| compound | case | theory | remark | initial-state O 1s binding energy relative to the average for oxygen in the defect-free film [eV] | initial-state ΔBE(O 1s) vs. the same atom without the defect [eV] |
|---|---|---|---|---|---|
| a-InGaZnO4 | O atom (bonded to 2 Ga and 1 Zn; 2.72 Å from the defect) at an O vacancy holding one H (charge -1; as H on metal; the missing O was bonded to 2 Ga and 1 Zn; nearest metals Ga at 1.9 Å, Zn at 2.5 Å, Ga at 2.9 Å, Ga at 3.1 Å and In at 3.6 Å) | DFT-r2SCAN | not checked against measurements; a learned potential made the glass; metals trap two of the electrons, and in HSE06 such forms are almost never as stable as charge +1; includes a lasting rearrangement of the glass; without the cell's charged background, about 0.2 eV higher per unit of positive charge; with the core hole its sign may differ | 0.16 | 0.16 |